1. MgV10Cu7 [C2/m]: r2SCAN formation energy 0.02 eV per atom
2. Ni3Sn-type La3Al [P63/mmc]: r2SCAN formation energy -0.26 eV per atom
3. LiBa24Sb6I29 [Cm]: HSEsol formation energy -1.78 eV per atom
4. Hg2Nb2O7 [Fd-3m]: r2SCAN formation energy -2.01 eV per atom
5. Sr3IrAsH5 [P-6]: r2SCAN formation energy -0.74 eV per atom
6. Cs2Mg2Se2S [I4/mmm]: HSE06 formation energy -1.28 eV per atom
7. ZnGa4As4S [R3m]: HSE06 formation energy -0.53 eV per atom
8. LaCoSi3 [C2/m]: r2SCAN formation energy -0.58 eV per atom
9. GdSb17As6TeS35 [P1]: r2SCAN+rVV10 formation energy -0.34 eV per atom
10. angelellite (Fe4O3(AsO4)2): r2SCAN formation energy -1.53 eV per atom
11. Ba2ZrTiS6 [Cm]: r2SCAN+rVV10 formation energy -2.03 eV per atom
12. SnAs7 [R-3m]: r2SCAN+rVV10 formation energy -0.01 eV per atom
13. NaAlS2 [P-4m2]: r2SCAN+rVV10 formation energy -1.34 eV per atom
14. CsNb3O8 [P21/m]: HSE06 formation energy -2.69 eV per atom
15. LaHfTaO6 [Pna21]: r2SCAN+rVV10 formation energy -3.66 eV per atom
16. CsMg4Al8P3Te12 [I-4]: r2SCAN formation energy -0.77 eV per atom